DFT results

Q: What does PBEsol ΔSCF on r²SCAN+rVV10 geometries give for a surface Hf atom (bonded to 6 O, and to N of the adsorbate; 0.8 Å below the adsorbate-free surface's top heavy atom) beside intact adsorbed SiH3(NiPr2) on bare m-HfO₂(-111) surface (at a coverage of 0.76/nm²) (remark: its lab check passed, but had no case like this; at best metastable, as a reacted form is lower; less sure for a transition metal in a compound)?
A: The core-level Hf 4f7/2 binding-energy shift (relative to the substrate's own line) is -0.05 eV.

Task: estimate the harmonic transition-state theory on optB88-vdW//rev-vdW-DF2 result for the reaction Mo(C6H6)* → Mo(cyclo[CCHCHCHCHCH])* + H* on Si-terminated Mo3Si(110) precovered with 17.7 Si per nm² (cell cross-section 1.35 nm^2) (remark: the same calculation in rev-vdW-DF2 missed its lab check on clean surfaces' barriers; the surface itself rearranges; the layer rearranges into a lower form than its reference; the barrier may be far too high, as the path may not begin at the reactant's lowest pose; the search may have missed a lower arrangement of the layer; the barrier may be too low, as DFT didn't follow the whole path).
Answer: log10 of the backward rate constant in s⁻¹ (300 °C, per site at unit coverages) 0.8